Calculated properties

When monoclinic AgAuSe4 in P2/c, no. 13 is calculated with r2SCAN, the mean on site force constant (Ag) is 44 N/m, the mean on site force constant (Au) is 182 N/m and the mean on site force constant (Se) is 121 N/m.
We ran r2SCAN on tetragonal Cs2HgF4 in I4/mmm, no. 139 and found that its rms displacement at 298 K (Cs, c) is 0.132 Å, its rms displacement at 298 K (Cs, perpendicular to c) is 0.168 Å, its rms displacement at 298 K (Hg, c) is 0.126 Å, its rms displacement at 298 K (Hg, perpendicular to c) is 0.108 Å, its rms displacement at 298 K (F, c) is 0.179 Å and its rms displacement at 298 K (F, perpendicular to c) is 0.202 Å.